Calculations on the (110) surface of M-type LuTaO4 (space group C2/c) (ending in LuO over O) with DFT (r2SCAN) yield a vertical relaxation of surface lutetium (negative towards the centre of the slab) of -0.32 Å and a vertical relaxation of surface oxygen (negative towards the centre of the slab) of 0.15 Å. With DFT (r2SCAN), we obtain for the (20-1) surface of Mg2VN3 (space group C2/c) (ending in Mg2VN3 over Mg2VN3) a vertical relaxation of surface nitrogen (negative towards the centre of the slab) of 0.02 Å, a vertical relaxation of surface magnesium (negative towards the centre of the slab) of 0.05 Å and a vertical relaxation of surface vanadium (negative towards the centre of the slab) of -0.23 Å. Calculations on the (101) surface of CuBe2GaS4 (space group No. 121) (top layer a half-occupied layer of Cu, then S) with DFT (r2SCAN) yield a vertical relaxation of surface copper (negative towards the centre of the slab) of -0.63 Å. With r²SCAN+U, we obtain for the (010) surface of BaMnFeF7 (space group P21/c) (ending in F over F and Mn) a vertical relaxation of surface fluorine (negative towards the centre of the slab) of 0.47 Å.